DFT results

GFN1-xTB (tight binding) predicts that tetragonal ordered Si0.25Ge0.75 (P-4m2) has a bulk modulus of 73 GPa. PBEsol gives trigonal ordered Si0.5Sn0.5(11-20) surface (P3m1) (H-passivated thin film, t = 6.4 Å) (remark: doubtful: the reference from which the result counts may be unsound) a surface energy relative to the bulk and H2 molecules of 0.300 J/m². r2SCAN predicts that P substituting for S in rock-salt MgS (Fm-3m) (1 in 27) has a net spin moment of the cell of 1 μB and a largest spin moment on one atom of 0.355 μB. PBE predicts that rhombohedral TlBiSeTe(11-20) surface (R3m) (slab thickness = 6.5 Å) has a calculated band gap of 0.40 eV.